DFT results

As8P8Te4 (P-1, #2); DFT (r2SCAN); O2 mass uptake (step 1) 23.6 %
Cd2Sr3As4 (C2/m, #12); r2SCAN+rVV10; O2 mass uptake (step 1) 1.0 %
AuPtSe3 (P2/m, #10); r2SCAN+rVV10; O2 mass uptake (step 1) 5.1 %
CuCsTe4 (Pnnm, #58); r2SCAN+rVV10; O2 mass uptake (step 1) 10.2 %
TaCuS3 (Pnma, #62); r2SCAN+rVV10; O2 mass uptake (step 1) 11.7 %
Li3BO3 (P63/m); DFT (r2SCAN); O2 mass uptake (step 1) 0.0 %; CO2 mass uptake (step 1) 55.3 %
CdHgSe2 (Pna21, #33); r2SCAN+rVV10; O2 mass uptake (step 1) 10.2 %
Se2S10 (Pnnm); r2SCAN+rVV10; O2 mass uptake (step 1) 66.9 %
Au3CuS2 (P-1, #2); DFT (r2SCAN); O2 mass uptake (step 1) 8.9 %
Ir2Te3 (Pbcn, #60); r2SCAN+rVV10; O2 mass uptake (step 1) 2.1 %
Tl3PS6 (P1); DFT (r2SCAN); O2 mass uptake (step 1) 5.7 %
Cu2SnS3 (Cc); DFT (r2SCAN); O2 mass uptake (step 1) 1.6 %
BaLiAs (P-6m2, #187); r2SCAN+rVV10; O2 mass uptake (step 1) 1.8 %
Cu3CsSe2 (C2/m, #12); DFT (r2SCAN); O2 mass uptake (step 1) 6.0 %
CdAs2 (Pna21, #33); r2SCAN+rVV10; O2 mass uptake (step 1) 12.2 %
Cs2AgNbS4 (Fddd); r2SCAN+rVV10; O2 mass uptake (step 1) 7.4 %